{"formula": "Ca₂Ag₃Zn", "sg": "Cm", "xc": "DFT-r2SCAN", "interband contribution to ε2 at 3 eV": 3.7, "interband contribution to ε2 at 5 eV": 3.6}
{"formula": "La₄Mg₃Ni₂", "sg": "P2/m", "xc": "DFT-r2SCAN", "interband contribution to ε2 at 3 eV": 9.2, "interband contribution to ε2 at 5 eV": 4.9}